Q: What does RPBE//rev-vdW-DF2 give for the H-elimination step cyclo[C(C)CHCHC(CC)CHCH]* → cyclo[C(C)CCHC(CC)CHCH]* + H* on an Ru(0001) slab?
A: The activation barrier from the adsorbed reactant is 1.10 eV.

Task: estimate the ωB97M-V/SMD//B3LYP-D4 result for the cleavage of the Si–N bond of the silicon nitride cluster model Si(NHSiH₃)₃-NH₂ by HCl in aqueous solution (associative mechanism, 3 additional explicit waters, preformed etchant complex at 1 mol/L) (remark: this method missed its lab check).
Answer: electronic energy of the reactant complex relative to the separated reactants -88.7 kJ/mol, electronic energy of the first transition state relative to the separated reactants (Si-Cl forms) -59.9 kJ/mol, electronic energy of the intermediate relative to the separated reactants (adduct) -74.6 kJ/mol, electronic energy of the second transition state relative to the separated reactants (Si-N breaks) -34.8 kJ/mol and electronic energy of the product complex relative to the separated reactants -49.3 kJ/mol

Q: What does LC-ωPBE-D3(BJ)/SMD//B3LYP-D4 with no outer waters and a literature proton hydration energy give for the aqueous half-reaction [Co(OH)3(H2O)3] + e⁻ ⇌ [Co(OH)3(H2O)]⁻ + 2 H2O (remark: the same calculation in ωB97M-V/SMD missed its lab check; the method's mean absolute error on like measurements is 0.44 V)?
A: The standard reduction potential vs SHE is 1.06 V.

Q: What does B2GP-PLYP-D3(BJ)//ωB97X-D3(BJ) give for the gas-phase ion-pair formation e⁻ + Ni(MeCp)H → Ni(MeCp)⁺ + H⁻ + e⁻ (remark: not checked against measurements; a ground state's spin is unsure)?
A: The thermochemical threshold energy at 0 K is 8.94 eV.

Q: What does DD-PBE0 on HSE06 geometries give for the aluminum-copper pair (Al_Si–Cuᵢ) in quartz (SiO₂) in No. 154 (charge -1, spin 1/2, about C2 symmetry, nucleus: Cu with 2 O at 2.07 Å and 1 Si at 2.30 Å, part of the defect and with the most spin) (remark: transition-metal guests' couplings missed their lab check; this charge is never the stable one; the orbital term is left out, and may be large)?
A: The axial ⁶³Cu hyperfine coupling b (A∥ = a + 2b) is 46.6 MHz.

Q: What does optB88-vdW//rev-vdW-DF2 give for the reaction Al(CH3)3Cl* → Al(CH3)3* + Cl* on Mo(111) (remark: the same calculation in rev-vdW-DF2 missed its lab check; no saddle, as the path falls straight to the products)?
A: The energy of the proposed path's top above the adsorbed reactant is 0.15 eV.

Q: What does ωB97M-V//ωB97X-D3(BJ) give for the gas-phase dissociative ionization e⁻ + SiFClBr → SiFBr⁺ + Cl + 2 e⁻ (remark: not checked against measurements)?
A: The thermochemical threshold energy at 0 K is 12.52 eV.

Task: estimate the RPBE//rev-vdW-DF2 result for the reaction RuCl2* → RuCl* + Cl* on Al-terminated RuAl(100).
Answer: activation barrier from the adsorbed reactant 0.27 eV